DFT results

Q: What does DFT (PBE) give for TaNbO5 (space group P21/m, no. 11) ([010], [100] shear strain component = +2.25%)?
A: The electron band mass is 0.65 m_0.

Task: estimate the DFT (PBE) result for NaHSO4 (space group P21/c) (+2.4% shear strain between [100] and [010]).
Answer: electron band mass 0.56 m_0

Q: What does DFT (PBE) give for a 2D sheet of Bi2Te2Se?
A: The electron band mass is 0.09 m_0.

Q: What does PBE+D3(BJ) give for Mo4Se3S5 (space group Cm, no. 8) (under biaxial strain of -3.6% in the (100) plane, other dimensions fixed) (remark: doubtful)?
A: The electron band mass is 0.43 m_0.

Task: estimate the PBE+D3 result for Na6CdI8 (space group Fm-3m, no. 225).
Answer: electron band mass 0.43 m_0

Q: What does DFT (PBEsol) give for Al2AsSb (space group F-43m, no. 216) (biaxial ε∥ = -1%, (001) plane)?
A: The electron band mass is 0.10 m_0.

Q: What does rSCAN give for ZrGeO4 (space group Cmmm, no. 65)?
A: The electron band mass is 0.40 m_0.

Task: estimate the PBEsol+D3(BJ) result for PI3 (space group R-3, no. 148) (remark: doubtful).
Answer: electron band mass 1.42 m_0

Q: What does DFT (PBE) give for TiSiC2 (space group P3m1, no. 156)?
A: The electron band mass is 2.66 m_0.

Q: What does r2SCAN meta-GGA give for Hf2TiVO8 (space group Cm, no. 8) (-2.25% strain along the [001] axis, no transverse cell relaxation) (remark: doubtful)?
A: The electron band mass is 4.83 m_0.

Q: What does GLLB-SC give for cubic CsPbBr3 (space group Pm-3m, no. 221)?
A: The electron band mass is 0.24 m_0.

Task: estimate the DFT (PBEsol) result for orthorhombic Ca2Si (-3% [010] uniaxial strain).
Answer: electron band mass 0.16 m_0

Task: estimate the DFT (PBEsol) result for ScInO3 (space group R3c, no. 161).
Answer: electron band mass 0.39 m_0

Q: What does optB88-vdW give for K3NaTe2O6 (space group P-3, no. 147)?
A: The electron band mass is 1.20 m_0.

Q: What does DFT (PBEsol) give for Pb3ZrSn2O9 (space group P4mm, no. 99)?
A: The electron band mass is 0.37 m_0.

Q: What does DFT (PBEsol) give for K4AgAuBi2 (space group C2/m, no. 12) (biaxial ε∥ = -1%, (100) plane)?
A: The electron band mass is 0.39 m_0.